Calculations on a neutral C interstitial in Mo2Cr3Fe (space group R-3m) (24-atom cell) with DFT (PBEsol) yield a density of states within about 0.4 eV of the Fermi level of 1.118 states/eV per atom.

With HSE06 hybrid DFT, we obtain for a neutral Zr interstitial in Zr2Sn (space group I4/mmm) (27-atom cell) (remark: doubtful: the average over energy may be far from the value at the Fermi level itself, and can even change the other way) a density of states within about 0.4 eV of the Fermi level of 0.476 states/eV per atom.